DFT results

ZnNi4Y2As3 (P-4m2), V(Ni) (q = 0) defect (site 1 of 3), periodic cell with 30 atoms / hybrid DFT (HSE06) / density of states within about 0.4 eV of the Fermi level: 0.357 states/eV per atom
Cr2WNb (P4/mmm), V(Nb) (q = 0) defect, 32-atom supercell, elemental reference states / MACE-MPA-0 (machine-learned potential) / formation energy: 3.6 eV
PdCo5Fe6 (P-3m1), Mn(Co) defect (site 3 of 3), 1-in-15 replacement / HISS (remark: doubtful: the cells may be in different spin or electronic states, so their differences needn't come from the stated change) / density of states within about 0.4 eV of the Fermi level: 0.248 states/eV per atom / spin polarisation near the Fermi level: -17.04 % / net spin moment of the cell: 90.12 μB / largest spin moment on one atom: 3.566 μB
PtCo2Fe2 (R3m), Fe(Pt) (q = 0) defect, periodic cell with 35 atoms / DFT (r2SCAN) / density of states within about 0.4 eV of the Fermi level: 0.703 states/eV per atom / spin polarisation near the Fermi level: -61.36 % / net spin moment of the cell: 71.97 μB / largest spin moment on one atom: 3.186 μB
Al2Co4NbTi (P-4m2), Zr(Nb) defect, 1-in-4 replacement / r2SCAN+rVV10 / density of states within about 0.4 eV of the Fermi level: 0.737 states/eV per atom
MgCa2Ba (P4mm) / PET-OMat-S (machine-learned potential) / elastic constant C44: 13.75 GPa / Poisson's ratio (Hill average): 0.290 / longitudinal speed of sound in a polycrystal: 3.251 km/s / transverse speed of sound in a polycrystal: 1.769 km/s / elastic Debye temperature: 169.3 K
InSiTe3, atomically thin sheet / r2SCAN+D3(BJ) / electron affinity: 4.4 eV
ScYRb2S4, thin (11-20)-oriented layer, ca. 8 Å thick, outermost rubidium exchanged for potassium / DFT-PBEsol / mean distance to the nearest neighbour: 2.677 Å / height between the outermost atoms: 6.399 Å / distance from a replaced site to the nearest atom of the rest of the film: 3.149 Å